crystal & space group & case & method & result & observed \\
\hline
ordered ZrMoAl$_{0.75}$Ga$_{0.25}$ & Amm2, #38 & - & r²SCAN & density of states within about 0.4 eV of the Fermi level 0.503 states/eV per atom & - \\
CuGe2As3 & Cm & - & r2SCAN+SOC & density of states within about 0.4 eV of the Fermi level 0.109 states/eV per atom & - \\
As1 P2 S3 Sc6 & C2/m, #12 & - & GGA-PBEsol & density of states within about 0.4 eV of the Fermi level 0.374 states/eV per atom; shear modulus (Hill average) 65.88 GPa; Young's modulus (Hill average) 162.7 GPa; highest zone-centre vibration of the computed cell 351.7 cm⁻¹; energy of mixing from Sc2AsS and Sc2PS in the R-3m structure 1.673 meV/atom; Poisson's ratio (Hill average) 0.235 & - \\
Rh4 Ta1 V3 & I4/mmm, #139 & - & r²SCAN & density of states within about 0.4 eV of the Fermi level 1.006 states/eV per atom; highest zone-centre vibration of the computed cell 264.2 cm⁻¹; energy of mixing from VRh and TaRh in the P4/mmm structure 12.32 meV/atom & - \\
ordered OsAl$_{0.5}$In$_{0.5}$O$_{4}$ & P$\bar{1}$, #2 & - & rev-vdW-DF2 & density of states within about 0.4 eV of the Fermi level 0.525 states/eV per atom; spin polarisation near the Fermi level -4.98 %; largest spin moment on one atom 0.709 μB & - \\
Cu1 In1 Ni2 & P4/mmm, #123 & - & optB86b-vdW & density of states within about 0.4 eV of the Fermi level 0.501 states/eV per atom & - \\
Ni2 Sc1 Zr1 & Cmmm, #65 & - & WC & density of states within about 0.4 eV of the Fermi level 0.937 states/eV per atom & - \\
Au2 Nb1 & P6/mmm, #191 & - & LAK & density of states within about 0.4 eV of the Fermi level 0.324 states/eV per atom & - \\
In3 Ni3 Rh3 Sc1 Y2 & Imm2, #44 & ε$_{biax}$ = +1% in the (010) plane, all other strains zero & HSE & density of states within about 0.4 eV of the Fermi level 0.465 states/eV per atom; energy relative to the unstrained cell 3.203 meV/atom; mean in-plane stress, positive in tension 2.864 GPa & - \\
L10 MnPd & P4/mmm & +3% uniaxial strain along [001] & v2-sregTM & density of states within about 0.4 eV of the Fermi level 0.430 states/eV per atom; largest spin moment on one atom 3.900 μB & unstrained MnPd (CuAuI type, P4/mmm): ordered moment = 4.4 μB (for Mn, 298 K, neutron diffraction) \\
Ca2PtFeN & P4/mmm & - & GGA-PBEsol & density of states within about 0.4 eV of the Fermi level 0.711 states/eV per atom; spin polarisation near the Fermi level -41.15 %; largest spin moment on one atom 0.889 μB & - \\
Al1 Cu3 & R$\bar{3}$m, #166 & - & HSE & density of states within about 0.4 eV of the Fermi level 0.241 states/eV per atom; highest zone-centre vibration of the computed cell 285.8 cm⁻¹ & - \\
B4 Fe6 Mn1 Pd1 & Amm2, #38 & - & r2SCAN+rVV10 & density of states within about 0.4 eV of the Fermi level 0.487 states/eV per atom; spin polarisation near the Fermi level -36.74 %; largest spin moment on one atom 2.747 μB & - \\
Zr6Ti4AgAu & I4/mmm & - & GGA-PBEsol & density of states within about 0.4 eV of the Fermi level 1.130 states/eV per atom; shear modulus (Hill average) 40.13 GPa; Young's modulus (Hill average) 107.6 GPa; elastic constant C11 146.9 GPa; elastic constant C12 83.14 GPa; elastic constant C13 102.9 GPa & - \\
Ir2Pd3 & C2/m & - & LDA & density of states within about 0.4 eV of the Fermi level 1.212 states/eV per atom & - \\
C2 Ge6 Pb1 Si7 & Imm2, #44 & -0.8% axial strain in the [001] direction & WC & density of states within about 0.4 eV of the Fermi level 0.225 states/eV per atom & - \\